Simulation summary

When Al2SiO5 (Pnnm, No. 58) is calculated with DFT-r2SCAN, the average surface energy γ_avg of the Wulff particle is 0.97 J/m2, the fraction of the Wulff shape covered by the predominant {hkl} family is 69 %, the ECS flatness is 1.15, the crystal elongation from the Wulff construction is 1.55, the sphericity (Wulff construction) is 0.82 and the formation energy of a 5 nm nanoparticle is -3.111 eV atom⁻¹. We ran r2SCAN+rVV10 on the (101) surface of SbC2N2F5 (Cmcm) and found that its specific surface energy is 0.12 J/m2. We ran DFT-HSE06 on LiSb(PO4)2 (C2/m, No. 12) and found that its calculated E_g^dir is 4.86 eV. We ran DFT-r2SCAN on monoclinic cobalt diantimonide(21-1) (P21/c, No. 14) (spin-unpolarized) and found that its work function Φ is 4.69 eV. We ran DFT-PBEsol on UZrN2 (R-3m, No. 166) and found that its D_calc is 11.63 g/cm^3, its E_compound − E_competing phases is 1 meV per atom and its density of states at the Fermi level is 0.98 per eV per atom. When AlB2-type chromium diboride is calculated with r2SCAN, with faces that a learned potential relaxed and DFT didn't, the E_f (5 nm NP, from slabs relaxed by MLIP, not DFT) is -0.216 eV atom⁻¹. We ran r2SCAN+U on K7CuTa8O24 (P4mm, No. 99) and found that its V/N is 12.7 A^3/atom. When RbBa2AgHg2Se2S2F2(171) (C2/m, No. 12) is calculated with DFT-r2SCAN, the specific surface energy is 0.30 J/m2.